First-principles data

A self-localized electron in cubic ZrOS was studied in r²SCAN (remark: no self-trapped carrier was found), where its self-trapping energy equals 0.00 eV. A hole trapped by its own lattice distortion in TaBi3O7 (space group P-1) was studied in r²SCAN, where its self-trapping energy equals 0.36 eV, its level energy relative to the VBM (E − E_VBM) equals 1.12 eV, its lattice distortion energy equals 0.76 eV and its hopping barrier equals 0.12 eV. Within r²SCAN, a hole trapped by its own lattice distortion in chalcopyrite SnMgP2 (remark: no self-trapped carrier was found) is found to have a self-trapping energy of 0.00 eV. A hole trapped by its own lattice distortion in scheelite-type ZrGeO4 was studied in r²SCAN, where its self-trapping energy equals 0.47 eV, its level energy relative to the VBM (E − E_VBM) equals 1.47 eV, its lattice distortion energy equals 1.00 eV and its hopping barrier equals 0.07 eV. A self-localized electron in AlZn2CuS4 (space group I-42m) was studied in r²SCAN (remark: no self-trapped carrier was found), where its self-trapping energy equals 0.00 eV. A hole trapped by its own lattice distortion in MgSrSbF (space group P4/nmm) was studied in r²SCAN (remark: no self-trapped carrier was found), where its self-trapping energy equals 0.00 eV. A self-localized electron in SrSeO3 (space group P2_1/m) was studied in r²SCAN, where its self-trapping energy equals 0.86 eV, its level depth from the CBM (E_CBM − E) equals 2.24 eV and its lattice distortion energy equals 1.38 eV. Within r²SCAN, a self-localized electron in Hf4CaSr3O12 (space group Pm) (remark: no self-trapped carrier was found) is found to have a self-trapping energy of 0.00 eV.